First-principles data

When the Y-Rh-Au compound YRhAu2 [P4/mmm] is calculated with hybrid DFT (HSE06), the formation energy from the elements is -0.77 eV atom⁻¹.